DFT results

rev-vdW-DF2 predicts that the reaction Ru(C2H5)Cp(CO)2* + H* → RuCp(CO)2* + C2H6* on Ru(0001) has a stretched Ru-C bond length in the TS geometry (bond breaking) of 2.32 Å, a C–H distance in the transition state, forming bond of 1.64 Å, a ν_imag of the transition state (magnitude, slab frozen) of 573 cm^-1, a net charge on the adsorbate at the saddle point (Bader partitioning) of -0.72 e and a zero-point energy correction to the forward activation energy of -0.05 eV.